Simulation summary

At the r2SCAN meta-GGA level, TaVPd10 (C2/m) (on the lattice of HfTaPd10) (remark: without LO-TO splitting) shows a highest Γ-point phonon frequency of 219 cm-1.

At the optB86b-vdW level, rhombohedral ordered In0.2Ga0.4Al0.4As (R3m, rhombohedral) shows a conduction-band effective mass of 0.04 m₀.

At the AM05 level, monoclinic Mg2TaN3 (C2/m, monoclinic) shows a relative permittivity εr (electronic contribution, averaged over directions) of 8.251 and a mean long-wavelength refractive index of 2.873.

At the WC level, ZrScAg8 (P4/m) shows a DOS within ~0.2 eV of EF of 0.245 states/eV per atom.